Simulation summary

r²SCAN predicts that Mg13Ti5O12N6 (#12) has an energy width ΔE of the transparent range above the lowest plasmon resonance of 0.83 eV, a width of the energy window where the principal components of Re ε differ in sign of 1.13 eV, a C* of 25, a CIELAB lightness of 50, a CIELAB a* of -5 and a color coordinate b* of 25.

G0W0@r²SCAN, with spin-orbit coupling where it matters, at 300 K gives ZnSnP2 (#26) (start: r²SCAN, carriers: holes) a m*_DOS (holes, G0W0) of 0.62 m0.

r²SCAN gives a (105)-oriented surface of ReOsAl (#107) a surface formation energy of 2.68 J/m^2.

r²SCAN+U predicts that V2W2O11 (#166) has an ε∞ of 5.42, a frequency of the lowest-lying optical mode of -113 cm-1, a highest phonon frequency at Γ with the non-analytical term correction of 1091 cm-1, a maximum principal refractive index n_max of 2.39 and a largest principal Born effective charge of W of 11.95 e.

r²SCAN gives Ba2Pd2Au (Cmcm) a volumetric mass density of 7.88 g/cm3, an energy of cohesion of 3.79 eV atom⁻¹ and a DOS at the Fermi level of 0.364 per eV per atom.

GGA-PBEsol predicts that Mn2Co4GeSi (#123) has a phonon-limited electrical resistivity at 300 K in the lowest-resistivity direction of 11.48 μΩ cm, an average phonon-limited current spin polarization of 100 %, a magnitude of the mean phonon-limited current spin polarization of 100 % and a largest phonon-limited transport spin polarisation along any direction of 100 %.

r²SCAN predicts that PdIBr (#82) (temperature: 300) has a highest principal lattice thermal conductivity (LTC) at 300 K from an r2SCAN phonon BTE calculation of 1.38 W m⁻¹ K⁻¹, an isotopically pure average lattice thermal conductivity at 300 K (r2SCAN, BTE) of 0.84 W m⁻¹ K⁻¹, a τ_4ph⁻¹/τ_tot⁻¹ for heat-carrying modes (r2SCAN-BTE, T = 300 K) of 20.7 %, a MFP below which phonons contribute 50% of κ_lat at 300 K (r²SCAN, BTE) of 7.5 nm, a r2SCAN phonon thermal conductivity in the a direction at 300 K from Boltzmann transport theory of 0.57 W m⁻¹ K⁻¹ and a κL along b at 300 K (r2SCAN, phonon BTE) of 0.57 W m⁻¹ K⁻¹.

r²SCAN predicts that LiGa2 (#180) has an ωp,mid/ωp,max (principal values) of 0.83, a fraction of incident solar radiation absorbed by a flat surface of 22 %, a visible light transmittance of a film 10 nm thick of 10 %, a quasi-static Q_LSPR (−ε1/ε2) at 300 nm of 2.12, a R(300 nm) of 79 % and a difference in %R between polarizations (λ = 300 nm) of 3 points.

r²SCAN gives Sm4Ti3O12 (#148) (remark: 4f moments left out) a magnetic moment of 0.00 Bohr magnetons per atom.

GGA-PBEsol gives a (0001)-oriented surface of Ir2Ga2Si (#164) a surface formation energy of 1.30 J/m^2.

r²SCAN predicts that Na3NbO4 (#217) has a bulk elastic modulus of 73 GPa.

r²SCAN+rVV10 predicts that InGe2P (#31) has a calculated band-gap energy of 0.64 eV.

HSE gives HoAgS2 (#166) (remark: 4f levels left out) a calculated smallest direct band-gap energy Eg,dir of 3.27 eV.

Boltzmann equation in r²SCAN predicts that CuGaSeS (#24) has an off-diagonal share of the lattice thermal conductivity at 300 K from r2SCAN Boltzmann transport of 1.70 %, a κL,max/κL,min at 300 K (r2SCAN, BTE) of 1.05, a lowest principal lattice thermal conductivity at 300 K from the phonon Boltzmann equation with r2SCAN force constants of 6.92 W m⁻¹ K⁻¹, a ⟨Γ/ω⟩ (phonon BTE, r2SCAN, 300 K) of 2.27 % and an orientation-averaged phonon thermal conductivity at 300 K from r²SCAN Boltzmann transport calculations of 7.11 W m⁻¹ K⁻¹.

r²SCAN predicts that a (11-1)-oriented surface of AlTaO4 (#13) has a valence band maximum below the vacuum level of 7.34 eV.

r²SCAN+rVV10 predicts that TlGeTe2 (#140) has a bulk elastic modulus of 30 GPa.